Crystal; Theory; Remark; Reaction energy (each species adsorbed separately) [eV]
cyclo[C(C(C)(CH3))CCC(CH2)CHCH]_ad + O_ad → cyclo[C(C(C)(CH3))CCC(CH)CHCH]_ad + OH_ad on the (0001) surface of Ru; r2SCAN+rVV10//rev-vdW-DF2; not checked against measurements; 1.17